Simulation summary

HSE03 predicts that the (001) facet of orthorhombic AuLa<sub>2</sub> in Pnma, #62 (14.1 Å thick) has a workfunction of 2.51 eV. r2SCAN+D3(BJ)+SOC gives the (101) facet of tetragonal NaPoSe<sub>2</sub> in I4<sub>1</sub>/amd, #141 (10.7 Å thick) a DOS near E<sub>F</sub> (about ±0.2 eV) of 0.201 states/eV per atom. GGA-PBEsol predicts that orthorhombic Pd<sub>2</sub>SrSb in Pnma, #62 has an E<sub>f</sub> of -0.78 eV atom⁻¹. MVS gives the (001) facet of tetragonal Bi<sub>2</sub>MgO<sub>6</sub> in P4<sub>2</sub>/mnm, #136 (14.7 Å thick) a conduction band minimum below the vacuum level of 6.02 eV. GGA-PBEsol gives Al-site Re in B8 aluminum arsenide (1 out of 36) (remark: doubtful) a DOS near E<sub>F</sub> (about ±0.4 eV) of 0.289 states/eV per atom. r²SCAN gives cubic In<sub>3</sub>S<sub>4</sub> in Fd-3m, #227 a DOS near E<sub>F</sub> (about ±0.4 eV) of 0.329 states/eV per atom, an arithmetic mean of the Voigt and Reuss shear moduli of 10.64 GPa, an E<sub>VRH</sub> of 30.23 GPa, a C<sub>11</sub> of 70.48 GPa, a C<sub>12</sub> of 59.69 GPa and a C<sub>44</sub> of 16.73 GPa. HSE12s predicts that the (11-20) facet of trigonal GaB<sub>3</sub>N<sub>3</sub>P in P3m1, #156 (5.8 Å thick) has a calculated lowest direct bandgap of 1.832 eV. HSEsol gives cubic Ga<sub>4</sub>Al<sub>3</sub>MnCo<sub>8</sub> in Pm-3m, #221 a DOS near E<sub>F</sub> (about ±0.4 eV) of 0.382 states/eV per atom, a spin polarization near the Fermi level of -24.66 % and a maximum atom-resolved spin moment of 3.665 μ_B.